DFT results

trigonal Al<sub>2</sub>PSb (P3m1) | PET-OMAD-S (machine-learned potential) (remark: without LO-TO splitting) | top zone-centre optical mode: 399 cm-1